Calculated properties

1. CaVF4 [C2/c]: r2SCAN+U shifted to the HSE06 gap RI (long-wavelength limit) 1.52, electronic dielectric constant 2.32, real refractive index (589 nm) 1.53, optical birefringence (λ → ∞) 0.011, optical birefringence at 589 nm 0.010, Abbe number (νd) 67
2. CaGa6Al2 [Immm]: DFT-r2SCAN Ca 3d projected DOS at the Fermi level (states/eV per Ca atom) 0.22, Ga 4s projected DOS at the Fermi level (states/eV per Ga atom) 0.063, Ga 4p projected DOS at the Fermi level (states/eV per Ga atom) 0.22, Al 3p projected DOS at the Fermi level (states/eV per Al atom) 0.12